We ran HSE06 on Na_In in indium aluminum phosphide (InAlP2) (space group P-4m2, no. 115) and found that its shortest Na–P separation, defect charge -2 is 2.61 angstrom and its sodium displacement from the lattice site in the -2 charge state is 0.01 angstrom.